Computed values

Formula, Symmetry, System, Theory, Remark, Energy of substitution [eV]
HfSn3S8, No. 8, "Sb-on-Sn substitution (Sb_Sn) (site 3 of 3), 1 in 6", PBE+D3(BJ), doubtful: it relaxed to a cell whose proportions differ from the given one's by over 8%, 0.9
ordered Zr0.25Ti0.75Si, No. 6, "Ag-on-Ti substitution (Ag_Ti) (site 2 of 3), 1 in 12", PET-OMAD-S (machine-learned potential), doubtful: the cell isn't fully relaxed, 3.1
Ge3N4, I-43d, "Ga substituting for Ge, 1 in 12", LDA, doubtful: it includes the strain energy of another functional's geometry, 0.8
elemental silver (Ag), -, "substitutional Mn (Mn_Ag), 1 in 27", PBEsol, doubtful: it includes the strain energy of another functional's geometry, 0.7
AgNaBr2, R-3m, "I substituting for Br, 1 in 14", PW91, doubtful: it includes the strain energy of another functional's geometry, 0.4
ordered Ga0.5Al0.5N, No. 21, "Hg-on-Al substitution (Hg_Al), under -0.5% of biaxial strain in the (110) plane ({100} on the underlying cubic axes), 1 in 8", SevenNet-0 (machine-learned potential), -, 6.5
cesium hexaiodoplatinate (Cs2PtI6), No. 225, "Fe-on-Pt substitution (Fe_Pt), 1 in 4", r²SCAN, -, 0.4
Li2AuGa, No. 216, "Ge-on-Ga substitution (Ge_Ga), 1 in 8", PBEsol, -, 0.0